DFT results

Q: What does r²SCAN+rVV10 give for K2UPu2S6 (C2/m, #12)?
A: The μ_0M_s is 0.44 T.

Task: estimate the r²SCAN result for TiMn2Al5 (I4/mmm, #139).
Answer: μ_0M_s 0.56 T and electron spin polarisation at εF -48 %